Within PBE+D3, the neutral nitrogen interstitial in tetragonal LaAuAl3 (space group I4mm) (25-atom host supercell, chemical potentials taken from the elemental phases) (remark: doubtful: it includes the strain energy of another functional's geometry) is found to have a formation energy of -0.8 eV.
orthorhombic PtSi was studied in DFT-r2SCAN, where its density of electronic states g(E) within roughly 0.4 eV on either side of the Fermi level equals 0.217 states/eV per atom.